First-principles data

Ti2RhGa3 (P63/mmc), Pb substituting for Ga (11-fold site), 1 in 18
functional: r2SCAN+SOC
DOS within ~0.4 eV of EF: 0.557 states/eV per atom

monoclinic Ge₂MoSi₄Ta₂ (No. 5)
functional: LAK
DOS within ~0.4 eV of EF: 0.285 states/eV per atom

Ta3Ti2VC6 (P-1), Nb substituting for Ta (site 2 of 2), 1 in 6
functional: PBEsol
DOS within ~0.4 eV of EF: 0.350 states/eV per atom

cubic AuCa₂Pt (No. 225), neutral gold on the platinum site, simulation box of 32 atoms
functional: r2SCAN+D3(BJ)-ATM
DOS within ~0.4 eV of EF: 0.458 states/eV per atom

rhombohedral C₇Nb₃Ta₂V₂ (No. 160), germanium dopant on a carbon site (site 6 of 7), x_Ge = 4.76%
functional: PBEsol
DOS within ~0.4 eV of EF: 0.431 states/eV per atom

tetragonal ScSiZr (No. 129), neutral vacancy on the silicon sublattice, simulation box of 24 atoms
functional: vdW-DF3-opt1
DOS within ~0.4 eV of EF: 0.903 states/eV per atom

orthorhombic CCo₂HfSi (No. 63)
functional: TASK
DOS within ~0.4 eV of EF: 0.672 states/eV per atom

Cs2Mo3As3 (P-6m2), Pb substituting for As (site 2 of 2), 1 in 12
functional: AM05
DOS within ~0.4 eV of EF: 0.554 states/eV per atom

tetragonal GaSi₂Y₂ (No. 127), copper dopant on a gallium site, sublattice concentration 1/6
functional: r2SCAN
DOS within ~0.4 eV of EF: 0.329 states/eV per atom

tetragonal Al₃Ca₂MgPt₄ (No. 115), lithium dopant on a magnesium site, sublattice concentration 1/4
functional: PBEsol
DOS within ~0.4 eV of EF: 0.400 states/eV per atom

hexagonal Ni₂SrZn₃ (No. 191), iron dopant on a nickel site, sublattice concentration 1/12
functional: PBEsol
DOS within ~0.4 eV of EF: 0.538 states/eV per atom
spin polarization near the Fermi level: -7.21 %
total spin moment ms of the cell: 1.813 Bohr magnetons
highest spin magnetic moment among all atomic sites: 2.207 Bohr magnetons

Mg4La2AuAg (Amm2)
functional: AM05
DOS within ~0.4 eV of EF: 0.644 states/eV per atom

monoclinic S₄TaZr (No. 10), phosphorus dopant on a sulfur site (next to 2 Ta and 1 Zr), sublattice concentration 1/16
functional: rVV10
remark: doubtful: the average over energy may be far from the value at the Fermi level itself, and can even change the other way
DOS within ~0.4 eV of EF: 0.375 states/eV per atom

cubic RhZn₇ (No. 225), neutral vacancy on the zinc sublattice (next to 12 Zn), simulation box of 32 atoms
functional: r2SCAN+D3(BJ)-ATM
DOS within ~0.4 eV of EF: 0.341 states/eV per atom

Sr6RhGa2 (P31m), neutral Ga vacancy, 27-atom cell
functional: HSE12s
DOS within ~0.4 eV of EF: 0.629 states/eV per atom

B1 thorium monocarbide, boron dopant on a carbon site, sublattice concentration 1/16
functional: optPBE-vdW
DOS within ~0.4 eV of EF: 0.529 states/eV per atom